Task: estimate the ωB97M-V//r²SCAN+rVV10 result for the reaction O-H* + AlEt3 → O-AlEt2* + C2H6 (first ligand exchange) on hydroxylated monoclinic ZrO$_{2}$(001) surface with a bridging OH density of 7.5 nm⁻² (A = 1.07 nm² per surface cell) (remark: r2SCAN+rVV10 missed its lab check on barriers; the path ends above the lowest product, and the step's own rise may be far lower).
Answer: overall activation energy, largest rise from any state to a later one, with desorption included 0.48 eV

Q: What does rev-vdW-DF2 give for S in-diffusion at Si-terminated NbSi$_{2}$(10$\bar{1}$2) (from the most stable adsorbed state of S to its most stable absorbed state at depth ≤ 2.15 Å, at 1.0 atoms/nm²) (remark: not checked against measurements; a lower route may have been missed; the saddle leads to a state with a displaced host atom)?
A: The overall energy barrier without zero-point correction is 5.21 eV.

Task: estimate the HSE06-D3(BJ)//r²SCAN+rVV10 result for the ligand transfer F* + SiCl3(CH3) → Cl* + SiFCl2(CH3), which hands Cl to a top Hf atom (originally bonded to 6 F) on HfF$_{4}$(100) (surface area of 1.52 nm² per cell) (remark: r2SCAN+rVV10 missed its lab check on barriers; a more strongly bound state lies off this path).
Answer: overall energy barrier, desorption included (largest energy rise from any state to any later state) 0.85 eV

Q: What does r²SCAN+rVV10 give for the ligand transfer Cl* + Si(CH3)3(NMe2) → NMe2* + SiCl(CH3)3, which hands NMe2 to a top Mg atom (originally bonded to 5 Cl) on MgCl$_{2}$(10$\bar{1}$4) (surface area of 1.56 nm² per cell) (remark: this method missed its lab check on barriers; includes a rearrangement after desorption)?
A: The overall energy barrier, desorption included (largest energy rise from any state to any later state) is 2.34 eV.